Calculated properties

r2SCAN predicts that In3AlN2AsP in No. 1 has a crystal density of 4.891 g/cm3, a mean nearest-neighbor separation of 2.161 angstrom, a length of lattice vector a of 7.291 angstrom, a unit-cell edge length b of 7.293 angstrom, a c-axis length of 8.278 angstrom and an average distance from As to its 4 nearest neighbors of 2.580 angstrom.

PBEsol+DMFT gives an ultrathin sheet of IrNiSe4 in No. 12 (3L) a largest screened d-shell local moment in the paramagnetic phase of 0.044 μB, a maximum short-time (τ = 0) d-shell moment of 1.082 μB and a quasiparticle mass renormalization of 1.018.

LDA predicts that Cu5Al2Si (100) in No. 139 (d_slab = 7.5 Å) (remark: doubtful: the cells may differ in a second way, such as a distortion that only some of them made, so their differences needn't come from the stated change) has a work function φ of 4.56 eV.

PBEsol gives V3Cr2Al2 (11-20) in No. 166 (d_slab = 10.5 Å) a work function φ of 4.60 eV.

HISS+SOC predicts that a (110) slab of Zr4NS (~8 Å thick ({100} of the parent tetragonal lattice), outermost S replaced by Se) has a work function φ of 3.00 eV.

PBEsol gives KYO2 (11-20) in No. 194 (d_slab = 6.9 Å) an electron affinity (EA) of 1.03 eV.

r2SCAN gives a neutral interstitial O atom in NiCu3 in No. 12 (periodic cell with 32 atoms) (remark: doubtful: the average over energy may be far from the value at the Fermi level itself, and can even change the other way) a DOS near EF (about ±0.4 eV) of 0.468 states/eV per atom.

r2SCAN+SOC gives Zr2TiN (010) in No. 71 (d_slab = 6.1 Å) a γ_surf of 1.91 J m⁻².

PBEsol predicts that ZrTi2V2N5 (001) in No. 139 (d_slab = 10.6 Å) has a DOS near EF (about ±0.2 eV) of 0.654 states/eV per atom.

PBEsol gives N incorporated on the O sublattice in Cs3IrO4 in No. 139 (1 out of 16) a total spin moment ms of the cell of 5 μB and a largest local magnetic moment (spin contribution) of 0.742 μB.

PBEsol gives Se incorporated on the Br sublattice (site 2 of 2) in Cs5HBr4 in No. 69 (1 out of 12) (remark: doubtful: the cells may differ in a second way, such as a distortion that only some of them made, so their differences needn't come from the stated change) a calculated widest band gap in the vicinity of the Fermi level of 2.644 eV and a calculated ε(lowest unoccupied) − ε(highest occupied) of 0.000 eV.

HSEsol predicts that Fr2RbNbTe4 (100) in No. 121 (d_slab = 18.4 Å) (remark: doubtful: the cells may differ in a second way, such as a distortion that only some of them made, so their differences needn't come from the stated change) has a calculated Eg (direct) of 1.823 eV.